Computed values

amorphous WN with one W atom replaced by Zn, averaged over the different sites by r2SCAN meta-GGA (remark: a learned potential made the glass) → Bader charge of Zn 0.91 e, Bader volume of Zn 10.3 Å³, magnetic moment of Zn 0.0 μB, distance from Zn to its nearest atom 2.01 Å
extra zinc atom in amorphous SiO$_{2}$ with an OH content of one group per six Si atoms, charge state 0, ground-state site in each structural model, averaged over models by r2SCAN meta-GGA (remark: the glass is a bond-switching model) → Bader charge of Zn 1.01 e, net spin moment 0 μB
one Zn atom on free-standing graphene with a 21.8° tilt boundary of pentagons and heptagons, where it lands by r2SCAN+rVV10 → Bader charge of Zn 0.02 e, Hirshfeld moment of Zn 0.00 μB, net spin moment 0 μB, shortest Zn-C distance 3.41 Å
surface-hydroxylated (0001) α-Al$_{2}$O$_{3}$ (areal density of bridging OH = 15.3 nm⁻²), Zn atom (bonded to 2 C, and to O of the surface) of intact adsorbed ZnMe2, adsorption density 0.73 nm⁻² by r2SCAN on r2SCAN+rVV10 geometries → Bader charge of Zn (ground state) 0.90 e, Bader charge of Zn (with the core hole, counting its charge) 1.47 e, adsorbate's gain of Bader electrons with the core hole (which overstates the charge transfer) 0.13
excess Zn atom dissolved in porous OSG (SiCOH) at two methyl groups per three Si, charge state 0, ground-state site in each structural model, averaged over models by r2SCAN meta-GGA (remark: the glass is a bond-switching model) → Bader charge of Zn 0.05 e, net spin moment 0 μB
Zn interstitial in a-Ta$_{2}$N, relaxed from the largest voids, site-averaged by r2SCAN meta-GGA (remark: a learned potential made the glass) → Bader charge of Zn (at rest) -0.52 e, Bader volume of Zn (at rest) 14.9 Å³, magnetic moment of Zn (at rest) 0.0 μB, distance from Zn to its nearest atom (at rest) 2.36 Å
IGZO (P2/m, no. 10), (H$_\text{i}$–Vac$_\text{Ga}$) defect complex, Ga and Zn ordered in rows, charge -2, atom: Zn with 5 O at 1.96 to 2.09 Å, 3.0 Å from the defect by r2SCAN meta-GGA → Bader charge of Zn (ground state) 1.34 e, change in the Bader charge of Zn (from the perfect crystal) 0.01 e
one Zn atom on free-standing monolayer 1H-WSe2 with two neighbouring Se vacancies in the upper face, where it lands from below by r2SCAN+rVV10 → Bader charge of Zn 0.05 e, Hirshfeld moment of Zn 0.00 μB, net spin moment 0 μB, shortest Zn-Se distance 3.41 Å
interstitial Zn atom in amorphous SiOC with 9% C and no H, in charge state 0, mean value across supercells by r2SCAN meta-GGA (remark: the glass is a bond-switching model) → Bader charge of Zn (at the transition state of migration) 0.38 e, net spin moment (at the transition state of migration) 0 μB, distance from Zn to its nearest atom (at the transition state of migration) 2.34 Å, strain energy of the glass (at the transition state of migration) 1.71 eV
Zn interstitial in a-Ta$_{50}$Si$_{20}$N$_{30}$, relaxed from the largest voids, site-averaged by r2SCAN meta-GGA (remark: a learned potential made the glass) → Bader charge of Zn (at rest) -0.16 e, Bader volume of Zn (at rest) 14.0 Å³, magnetic moment of Zn (at rest) 0.0 μB, distance from Zn to its nearest atom (at rest) 2.23 Å
one Zn atom on free-standing monolayer 1H-MoSe2 with one Se vacancy in the upper face, where it lands from above by r2SCAN+rVV10 → Bader charge of Zn 0.25 e, Hirshfeld moment of Zn 0.17 μB, net spin moment 2 μB, shortest Zn-Mo distance 2.61 Å
wurtzite ZnO (P63mc), Cu on Zn's site next to interstitial H, charge 0 by r2SCAN meta-GGA → Bader charge of Zn (one atom 3.3 Å from the defect's centre) 1.27 e, Bader charge of Zn (mean over 2 atoms 3.4 Å from the defect's centre) 1.27 e, Bader charge of Zn (mean over 2 atoms 3.5 Å from the defect's centre) 1.26 e, Bader charge of O (one atom 3.7 Å from the defect's centre) -1.27 e, Bader charge of O (one atom 4.0 Å from the defect's centre) -1.27 e
single Zn atom on free-standing monolayer 1H-WS$_{2}$ with one S of the top layer substituted by O, adsorption from the upper side, relaxed by r2SCAN+rVV10 → Bader charge of Zn 0.15 e, Hirshfeld moment of Zn 0.00 μB, net spin moment 0 μB, shortest Zn-O distance 2.49 Å
one Zn atom on suspended single-layer 1T-PtS$_{2}$ with a closest-spaced pair of V_S, one per face, at its adsorption site by r2SCAN+rVV10 → Bader charge of Zn 0.81 e, Hirshfeld moment of Zn 0.00 μB, net spin moment 0 μB, shortest Zn-S distance 2.30 Å, shortest Zn-Pt distance 2.42 Å
gaseous dimethylzinc (ZnMe2), Zn atom (bonded to 2 C), isolated molecule by r2SCAN on r2SCAN+rVV10 geometries → Bader charge of Zn (ground state) 0.77 e, Bader charge of Zn (with the core hole, counting its charge) 1.36 e
scandium trialuminide (Pm-3m, no. 221), Zn$_\text{Sc}$ defect by r2SCAN meta-GGA → Bader charge of Zn -0.40 e, magnetic moment of Zn 0.0 μB, relaxation volume -1.1 Å³, shortest Zn-Al distance 2.83 Å